Calculated properties

[r2SCAN+rVV10 shifted to the HSE06 gap] NaTcBr5 (C2/c): n at 589 nm along the indicatrix axis 53° from the crystallographic c axis = 2.58, index of refraction for b-polarized light (589 nm) = 2.74, refractive index at 589 nm for light polarized at 36° to a = 2.96
[r2SCAN+rVV10] Pb2Rb3I2Br5 (I4/mmm): VB1–VB2 splitting = 0.28 eV